DFT results

r²SCAN gives the (111) surface of PrIn2Sn (P4/mmm) a r2SCAN molecular adsorption energy of CO₂ of -0.31 eV. r²SCAN gives ZrMoN(001) surface (P4/nmm, tetragonal) a r2SCAN molecular adsorption energy of CO₂ of -0.70 eV. r²SCAN gives Sn₃S(010) surface (Pmm2, orthorhombic) a r2SCAN molecular adsorption energy of CO₂ of -0.16 eV. r²SCAN gives NiRhAs(111) surface (P4/nmm, tetragonal) a r2SCAN molecular adsorption energy of CO₂ of -0.12 eV. r²SCAN predicts that the (40-1) surface of SrCu2Sn2 (C2/m) has a r2SCAN molecular adsorption energy of CO₂ of -0.82 eV. r²SCAN gives Fe₃InSn₂(0001) surface (P6/mmm, hexagonal) a r2SCAN molecular adsorption energy of CO₂ of -0.51 eV. r²SCAN gives Cu₂GeSe₂S(010) surface (Imm2, orthorhombic) a r2SCAN molecular adsorption energy of CO₂ of -0.14 eV. r²SCAN gives the (001) surface of NiPdGe (P4/nmm) a r2SCAN molecular adsorption energy of CO₂ of -0.16 eV.